Computed values

RbTlS (R3m), neutral interstitial H atom, supercell size: 36 atoms, reference: pure elements
functional: GGA-PBEsol
formation energy: 1.3 eV